First-principles data

[ωB97M-V//ωB97X-D3(BJ)] gas-phase dissociative ionization e⁻ + c-C4H8 → C4H7 (SMILES [CH]1CCC1) + H⁺ + 2 e⁻, parent molecule: cyclobutane: thermochemical threshold at 0 K = 17.65 eV
[r2SCAN ΔSCF] monoclinic ZrO2(010) between TiN(001) electrodes, N atom (bonded to 6 Ti at 2.09 to 2.15 Å; 4.2 Å into the electrode from the electrode's outer plane) in a stack (remark: atoms' shifts narrowly missed their lab check; one small model of the interface; the stack has a lower, rebuilt form; the stack's own moments are left out): BE(N 1s) from the Fermi level after calibration against a single measured line = 397.01 eV, N 1s BE shift vs. the electrode-interior average = -0.02 eV
[transition-state theory on rev-vdW-DF2//r2SCAN+rVV10] pristine Ru(0001), reaction Ti(NMe2)4 → C8H23N4Ti* + H* (by C-H scission; Ti(NMe2)4 = tetrakis(dimethylamido)titanium) at a full inhibitor layer of bis(dimethylamino)dimethylsilane (bound by SiMe2(NMe2)2 → SiC6H17N2* + ½ H2; 1.9 per nm²), 1.57 nm² periodic slab, gas held at 10 Pa (remark: not checked against measurements; assumes that the H is carried off; the inhibitors move aside, over an unknown barrier; with estimated vibrations): log10 of the net rate per site in s⁻¹ at 150 °C, ignoring competing reactions = -15.5, log10 of the net rate per site in s⁻¹ at 250 °C, ignoring competing reactions = -13.9, log10 of the net rate per site in s⁻¹ at 350 °C, ignoring competing reactions = -12.7
[r2SCAN meta-GGA] rock salt GaN with Mg on 25% of the cation sites and Hf on 25% of the cation sites, stress-free, one quasi-random Ga24Mg12Hf12N48 cell (remark: not checked against measurements): unit-cell parameter a = 4.358 Å
[ωB97M-V//ωB97X-D3(BJ)] the gas-phase dissociation PtBr → Pt + Br (remark: not checked against measurements; a ground state's spin is unsure): BDE(0 K) = 2.89 eV
[PBEsol ΔSCF on r2SCAN+rVV10 geometries] α-cristobalite SiO2(101) with 4.9 single silanols per nm², O atom (in C3H9O3Si; bonded to C and O; accepting an H bond from O) of the adsorbed product of the step O-SiMe3* + O3 → O-SiMe2(CH2-OOOH)* (earlier: SiMe3(NMe2) binds at O-H and loses NMe2 as HNMe2), coverage 0.61 per nm² (remark: not checked against measurements; the product may have lower forms): O 1s binding energy minus that of O bonded to O in gaseous O3 = -2.24 eV
[r2SCAN ΔSCF on r2SCAN+rVV10 geometries] am-Al2O3 with a surface OH concentration of 7.2 per nm², C atom (bonded to H and 2 C; C-C 1.38 to 1.43 Å; one of 4 alike) of intact adsorbed MgCp2, surface coverage 0.90 nm⁻² (remark: not checked against measurements; one small patch, and a learned potential made the glass; the surface is metastable, as it has a lower form; partly dissociated, with a bond stretched by over 18%; a bond of the surface opens): shift in carbon 1s binding energy from that of carbon bonded to H, 2 C and Mg in gaseous bis(cyclopentadienyl)magnesium = -1.62 eV, initial-state part of the C 1s shift (relative to C bonded to H, 2 C and Mg in gaseous MgCp2) = -0.71 eV, final-state (screening) part of the C 1s shift (relative to C bonded to H, 2 C and Mg in gaseous MgCp2) = -0.91 eV
[PBE0-D3(BJ)//ωB97X-D3(BJ)] gas-phase ion-pair formation e⁻ + SnMeI → SnI⁺ + CH3⁻ + e⁻ (remark: not checked against measurements): thermochemical threshold at 0 K = 9.34 eV
[PBE0-D3(BJ)] gas-phase reaction TeH(OtBu) → TeH(OH) + Me2C=CH2 (remark: not checked against measurements): Δ‡H at 298 K (one step) = 209.5 kJ mol⁻¹, ΔS^‡ for one step at 298 K, 1 bar = 15 J/(mol K)
[r2SCAN+rVV10//rev-vdW-DF2] reaction Ni(dmap)* → Ni(CH3N(CH2)CH2CH(CH3)O)* + H* on Ni(111), dmap: 1-dimethylamino-2-propoxide (remark: the same calculation in rev-vdW-DF2 missed its lab check): intrinsic activation energy of the surface step, from the adsorbed reactant = 1.27 eV
[HSE06 hybrid DFT] Cu on Zr's site in free-standing monolayer 1T-ZrS2 (remark: such values missed their lab check): trap level Et − Ev (-2/-1) = 1.42 eV, trap depth Ec − Et (-2/-1) = 0.63 eV, charge-state transition energy E(-1/-2) on the absolute vacuum scale = -5.69 eV
[GGA-PBEsol] rock salt Ga0.75Sc0.25N with compensating vacancies on 4.17% of the cation sites and compensating vacancies on 4.17% of the N sites, zero stress, one Ga34Sc12N46 special quasirandom structure (SQS) (remark: the same calculation in HSE06 missed its lab check): calculated VBM–CBM gap (counting any defect levels) = 1.50 eV